Within PBEsol, SrCF (C2/m, No. 12) is found to have a VRH shear modulus G of 14.00 GPa, a VRH-averaged elastic modulus E of 38.79 GPa, a Poisson's ratio from the Hill-averaged bulk and shear moduli of 0.385, an aggregate compressional wave velocity VP of 4.441 km s⁻¹ and a polycrystalline shear wave velocity of 1.918 km s⁻¹.

Within PBEsol, Ag2HgSnS2Se2 (Fmm2, No. 42) is found to have a VRH shear modulus G of 14.24 GPa, a VRH-averaged elastic modulus E of 39.45 GPa and a Poisson's ratio from the Hill-averaged bulk and shear moduli of 0.385.

Within EAM (force field), intermetallic Co5Pt4Ni4 (I4/m, No. 87) is found to have a VRH shear modulus G of 56.71 GPa, a VRH-averaged elastic modulus E of 155.4 GPa, a second-order elastic constant C11 of 243.9 GPa, a second-order elastic constant C12 of 170.9 GPa, a second-order elastic constant C13 of 178.7 GPa and a second-order elastic constant C33 of 246.8 GPa.

Within HSE06, calcium ruthenium hydride (Ca2RuH6) (Fm-3m, No. 225) is found to have a VRH shear modulus G of 45.43 GPa, a VRH-averaged elastic modulus E of 109.6 GPa, a second-order elastic constant C11 of 133.5 GPa, a second-order elastic constant C12 of 26.55 GPa, a second-order elastic constant C44 of 40.73 GPa and a Poisson's ratio from the Hill-averaged bulk and shear moduli of 0.206.

Ca2MgCu4 (I4/mcm) was studied in PET-OMAD-S (machine-learned potential), where its VRH shear modulus G equals 9.30 GPa, its VRH-averaged elastic modulus E equals 26.29 GPa, its second-order elastic constant C11 equals 74.76 GPa, its second-order elastic constant C12 equals 45.76 GPa, its second-order elastic constant C13 equals 33.70 GPa and its second-order elastic constant C33 equals 78.70 GPa.

Within HSE06, Rb2PdH2 (I4/mmm) is found to have a VRH shear modulus G of 8.12 GPa, a VRH-averaged elastic modulus E of 20.70 GPa, a second-order elastic constant C11 of 28.55 GPa, a second-order elastic constant C12 of 10.37 GPa, a second-order elastic constant C13 of 7.03 GPa and a second-order elastic constant C33 of 31.86 GPa.

Within MACE-MPA-0 (machine-learned potential), intermetallic CrPt7 (Fm-3m, No. 225) is found to have a VRH shear modulus G of 74.30 GPa, a VRH-averaged elastic modulus E of 202.8 GPa, a second-order elastic constant C11 of 318.6 GPa, a second-order elastic constant C12 of 215.0 GPa, a second-order elastic constant C44 of 94.58 GPa and a Poisson's ratio from the Hill-averaged bulk and shear moduli of 0.365.

intermetallic PdPt5Cu4 (P2/m, No. 10) was studied in PET-OMat-S (machine-learned potential), where its VRH shear modulus G equals 66.09 GPa, its VRH-averaged elastic modulus E equals 177.9 GPa, its maximum zone-centre phonon frequency ω_max of the modelled cell equals 246.2 cm^-1, its excess enthalpy over a mechanical mixture of R-3m Pt3Cu2 and R-3m Pd3Cu2 equals -20.36 meV/atom, its Poisson's ratio from the Hill-averaged bulk and shear moduli equals 0.346 and its aggregate compressional wave velocity VP equals 4.246 km s⁻¹.